Simulation summary

Formula & Symmetry & System & Method & Remark & Result \\
\hline
Be$_6$ZnCdO$_8$ & Imm2 & - & PBEsol & - & directionally averaged hole effective mass (harmonic mean) 1.312 m₀; mixing enthalpy with respect to Amm2 Be$_3$ZnO$_4$ and Amm2 Be$_3$CdO$_4$ 15.20 meV/atom \\
Ge4Se3S & R3m & - & rVV10 & - & directionally averaged hole effective mass (harmonic mean) 0.202 m₀; G$_{VRH}$ 22.09 GPa; isotropic Young's modulus in the Voigt–Reuss–Hill (VRH) scheme 55.60 GPa; single-crystal elastic constant C11 90.35 GPa; single-crystal elastic constant C12 27.12 GPa; single-crystal elastic constant C13 26.27 GPa \\
InAl$_4$P$_3$As$_2$ & Imm2 & - & LDA & - & directionally averaged hole effective mass (harmonic mean) 0.278 m₀ \\
In$_5$P$_4$As & Imm2 & - & RPBE & - & directionally averaged hole effective mass (harmonic mean) 0.104 m₀ \\
GeBiSbTe4 & R3m, rhombohedral & - & r2SCAN+rVV10 & doubtful: the gap is so narrow that the bands may be inverted & directionally averaged hole effective mass (harmonic mean) 0.340 m₀ \\
ZnCdGa$_4$O$_8$ & F$\bar{4}$3m & - & LDA (VWN) & doubtful & directionally averaged hole effective mass (harmonic mean) 2.045 m₀ \\
cadmium magnesium chloride CdMgCl4 & C2/m & sheet, 5-layer slab & r2SCAN+D3(BJ)-ATM & doubtful & directionally averaged hole effective mass (harmonic mean) 1.827 m₀ \\
CdBiS$_2$I & C2/m & - & r2SCAN & doubtful & directionally averaged hole effective mass (harmonic mean) 0.581 m₀ \\
Sc$_3$In$_2$AlN$_6$ & P2/m & - & PBEsol & - & directionally averaged hole effective mass (harmonic mean) 0.281 m₀; mixing enthalpy with respect to P2/m Sc$_5$AlN$_6$ and P2/m In$_5$AlN$_6$ 38.88 meV/atom \\
In$_2$GaAlO$_6$ & R3 & - & PBE & - & directionally averaged hole effective mass (harmonic mean) 1.753 m₀; mixing enthalpy with respect to R3 In$_3$AlO$_6$ and R3 Ga$_3$AlO$_6$ 11.14 meV/atom \\
α-germanium selenide & Pnma & - & rev-vdW-DF2 & doubtful & directionally averaged hole effective mass (harmonic mean) 0.327 m₀ \\
SnSi$_2$Ge$_3$N$_8$ & Pm & - & PBEsol & - & directionally averaged hole effective mass (harmonic mean) 1.422 m₀; mixing enthalpy with respect to Pm SnGe$_5$N$_8$ and Pm SnSi$_5$N$_8$ -2.726 meV/atom \\
3R-MoS2 & R3m & sheet, 1 layer & r2SCAN+D3(BJ) & doubtful & directionally averaged hole effective mass (harmonic mean) 2.842 m₀ \\
HfSnGeSiO8 & Imm2 & - & r2SCAN+D3(BJ)-ATM & - & directionally averaged hole effective mass (harmonic mean) 1.569 m₀; G$_{VRH}$ 109.3 GPa; isotropic Young's modulus in the Voigt–Reuss–Hill (VRH) scheme 283.7 GPa; highest zone-center phonon frequency of the computed cell 884.1 1/cm \\
TlInS$_2$ (thallium indium disulfide) & I222 & - & mBJ & - & directionally averaged hole effective mass (harmonic mean) 0.645 m₀ \\
ZrSnGe$_2$O$_8$ & P$\bar{1}$ & - & PBEsol & doubtful & directionally averaged hole effective mass (harmonic mean) 2.526 m₀ \\